Computed values

When a surface Hf atom (bonded to 6 O and H; 1.7 Å below the adsorbate-free surface's top heavy atom) beside reacted Ta(NMe2)5 (turned into C10H31N5Ta (with H from the slab, on Hf and O)) on (-111)-oriented monoclinic HfO2 after surface hydroxylation (2.3 × 10¹⁴ terminal and 2.3 × 10¹⁴ bridging OH groups/cm²) (coverage 0.76 per nm²) is calculated with r2SCAN ΔSCF on r2SCAN+rVV10 geometries (remark: its lab check passed, but had no case like this; its calibration, in a metal, may not carry over; other products may be lower; less sure, as electrons probably drifted into a level that the hole pulls down; less sure for a transition metal in a compound), the Hf 4f7/2 BE (vs. E_vac of the adsorbate-free surface, one-point calibration to experiment) is 21.50 eV.